Computed values

CoAg2Cu in Pmm2, at 9 gigapascals / LDA / calculated band gap 0.00 eV
SnSi3 in Imm2 / RPBE / volume 24.5 Å³/atom
RbBe3FeF9 in P1 / PBE+U / volume 14.3 Å³/atom
TaMo in Pm-3m, +3.6% shear strain between [001] and [110] / LDA (VWN) / calculated band gap 0.00 eV